Calculated properties

Formula	Space group	Case	Theory	Result
tetragonal CoRuZrSc	P4mm	+2.4% biaxial strain in the (100) plane	optPBE-vdW	mean atomic volume 17.0 A^3/atom
trigonal Ti2S	P-3m1	on the lattice of Hf2S	r2SCAN-L	density of states within about 0.2 eV of the Fermi energy 0.625 states/eV per atom; ⟨vF⟩ 1.906 10⁵ m/s